Crystal & Symmetry & Case & Theory & Calculated bandgap energy [eV] \\
\hline
ordered W₀.₅Mo₀.₅S₁.₇₅Se₀.₂₅ & #8 & (100) in-plane biaxial strain of +2.4% & GFN1-xTB (tight binding) & 1.05 \\